First-principles data

| crystal | space group | theory | mean Bader basin volume (Ba) [Å³] | mean Bader basin volume (Yb) [Å³] | mean Bader basin volume (Zn) [Å³] | mean Bader basin volume (O) [Å³] |
|---|---|---|---|---|---|---|
| Ba5Yb8Zn4O21 (barium ytterbium zinc oxide) | I4/m | r2SCAN meta-GGA | 22.7 | 12.0 | 9.3 | 13.2 |